{"compound": "HfO2", "space_group": "Pca2_1", "system": "scandium-for-hafnium substitution adjacent to the hydrogen interstitial, charge -1, spin 1/2, about C1 symmetry, nucleus: Sc with 7 O at 2.11 to 2.31 Å and 1 H at 2.39 Å, part of the defect, 2.39 Å from the atom with the most spin", "method": "DD-PBE0 on HSE06 geometries", "remark": "not checked against measurements; this charge is never the stable one; the electron may be partly the host's own", "quadrupole coupling eQVzz/h of ⁴⁵Sc [MHz]": -9.97}